| Crystal | Case | Method | Remark | ΔE relative to the polar Pca2_1 film [meV per formula unit] |
|---|---|---|---|---|
| monoclinic (P21/c) Hf0.5Zr0.5O2 with Ba on 3.12% of the cation sites and compensating vacancies on 1.56% of the O sites | clamped to the polar phase's (001) plane at +3% biaxial strain, in its own lowest orientation, one quasi-random Zr16Hf15BaO63 cell | DFT-PBEsol | not checked against measurements | -96.4 |
| antipolar orthorhombic (Pbca) HfO2 with uncompensated vacancies on 3.12% of the O sites | clamped to the polar phase's (111) plane at +2% biaxial strain, in its own lowest orientation, Hf32O62 cell | r2SCAN+rVV10 | not checked against measurements | -10.1 |